DFT results

Tl₂MnBr₂Cl₄ [I4/mmm]
functional: PET-OMat-S (machine-learned potential)
formation energy: -1.09 eV/atom

intermetallic Mg₃Y₃PtCu₂ [P-62m]
functional: DFT-LDA
remark: doubtful: it includes the strain energy of another functional's geometry
formation energy: -0.42 eV/atom

intermetallic Pd₈AuIn₂ [Immm]
functional: r²SCAN+SOC
remark: doubtful: it includes the strain energy of another functional's geometry
formation energy: -0.31 eV/atom

In4AlSb5 [I-4m2]
functional: PET-OMat-S (machine-learned potential)
formation energy: -0.11 eV/atom

WN2 [P6422]
functional: DFT-LDA
remark: doubtful: it includes the strain energy of another functional's geometry
formation energy: -0.59 eV/atom

intermetallic Sr₇Ca₃ [P-1]
functional: r²SCAN+D3(BJ)
formation energy: 0.01 eV/atom

zirconium tantalum niobium silicide Zr₄TaNbSi₄ [P4/m]
functional: HSE06 hybrid DFT
remark: doubtful: it includes the strain energy of another functional's geometry
formation energy: -0.96 eV/atom

intermetallic TiRhCu₂ [I4/mmm]
functional: r2SCAN meta-GGA
formation energy: -0.41 eV/atom